HSEsol run on tetragonal Ca2Zn3Ga4Sn (P-4m2, #115), neutral vacancy on the zinc sublattice (5-fold site), periodic cell with 30 atoms finished: density of states within about 0.4 eV of the Fermi energy = 0.265 states/eV per atom
GGA-PBEsol run on trigonal Au3CuSn4 (P-3m1, #164) finished: density of states within about 0.4 eV of the Fermi energy = 0.353 states/eV per atom
HSE run on NbCu2 (P6/mmm) (remark: doubtful) finished: density of states within about 0.4 eV of the Fermi energy = 0.256 states/eV per atom
r²SCAN run on hexagonal Cu3Sn (P63/mmc, #194), rhenium incorporated on the tin sublattice, on 1 of 6 sublattice sites finished: density of states within about 0.4 eV of the Fermi energy = 0.374 states/eV per atom